Simulation summary

adsorbed Hf(NH₃)F₂ on Hf/N-terminated HfN(100) was studied in rev-vdW-DF2 (remark: some starts fell apart, so it may be short-lived), where its nearest surface N distance from adsorbate Hf equals 2.09 Å, its minimum Hf(ads)-Hf(surf) bond distance equals 3.15 Å, its nearest surface Hf distance from adsorbate F equals 2.27 Å, its Hf–F bond distance in the adsorbate equals 2.06 Å, its Hf–N bond distance in the adsorbate equals 2.38 Å and its r_max(N–H), adsorbate-internal bonds equals 1.03 Å.